DFT results

Task: estimate the r²SCAN result for Pd3PtAl3Ge (R3).
Answer: elastic constant (C15) 2.9 GPa

Q: What does r²SCAN give for monoclinic Hf2PdAu6 intermetallic (C2/m, monoclinic)?
A: The permittivity at 633 nm (ε1) is 1.4 and the permittivity at 633 nm (ε2) is 19.

Q: What does r2SCAN+U give for orthorhombic thallium uranium fluoride (Tl2UF6) (Immm, orthorhombic)?
A: The electron density of states mass is 16 m_e, the effective density of conduction states at 300 K is 1.5e+21 per cm³, the distance to the next conduction band of its spin is 0.01 eV, the distance to the conduction bottom of the other spin is 0.91 eV, the hole mass is 6.8 m_e and the hole density of states mass is 3.1 m_e.

Q: What does HSE give for trigonal lanthanum titanium niobium oxide (LaTiNbO6) (P-31c, trigonal)?
A: The calculated band gap is 5.05 eV.

Task: estimate the r²SCAN result for C14 Mn2Ti.
Answer: wavelength (dip in reflectance) 480 nm and reflectance (dip in reflectance) 53 %

Q: What does r²SCAN give for orthorhombic BaAuZn2Ga intermetallic (Imm2, orthorhombic)?
A: The calculated band gap with spin-orbit coupling is 0.00 eV.

Q: What does r2SCAN+rVV10 give for monoclinic potassium holmium scandium telluride (K3Ho2ScTe6) (C2/m, monoclinic)?
A: The electron density of states mass is 1.6 m_e, the effective density of conduction states at 300 K is 4.9e+19 per cm³, the distance to the next conduction band is 0.17 eV, the hole mass is 0.49 m_e, the hole density of states mass is 0.95 m_e and the effective density of valence states at 300 K is 2.3e+19 per cm³.

Q: What does r²SCAN give for tetragonal SrAu2GaSn intermetallic (I-4m2, tetragonal)?
A: The electrons per atom (filled shells, Au 5d) is 9.7, the band centre from the Fermi level (filled shells, Au 5d) is -4.97 eV, the electrons per atom (filled shells, Ga 4s) is 1.5, the band centre from the Fermi level (filled shells, Ga 4s) is -5.96 eV, the electrons per atom (filled shells, Ga 4p) is 2.4 and the band centre from the Fermi level (filled shells, Ga 4p) is -3.27 eV.

Q: What does r²SCAN give for monoclinic LaNiGa intermetallic (C2/m, monoclinic)?
A: The plasma frequency is 3.17 eV, the rms Fermi velocity is 3.91 ×10⁵ m/s, the resistivity times mean free path is 20.6 ×10⁻¹⁶ Ω m², the lowest plasma frequency is 2.71 eV, the highest plasma frequency is 3.38 eV and the resistivity times mean free path along best axis is 17.5 ×10⁻¹⁶ Ω m².

Task: estimate the r²SCAN result for rhombohedral Sc8NSe4S3 (R-3m, rhombohedral).
Answer: interband ε2 (3 eV) 3.9 and interband ε2 (5 eV) 7.8

Q: What does r²SCAN give for monoclinic calcium lanthanum nitride (Ca2La3N4) (C2/m, monoclinic)?
A: The mean Bader basin volume (Ca) is 15.1 Å³, the mean Bader basin volume (La) is 24.7 Å³ and the mean Bader basin volume (N) is 18.7 Å³.

Q: What does r²SCAN give for tetragonal Zr6AuIn intermetallic (P4/mmm, tetragonal)?
A: The states at the Fermi level per eV per atom of its element (Zr 4d) is 0.97, the states at the Fermi level per eV per atom of its element (Au 5d) is 0.14, the states at the Fermi level per eV per atom of its element (In 5s) is 0.013 and the states at the Fermi level per eV per atom of its element (In 5p) is 0.15.